DFT results

crystal & symmetry & method & calculated band gap [eV] \\
\hline
Na$_2$(NO$_2$)(NO$_3$) & C2 & HSE & 4.69 \\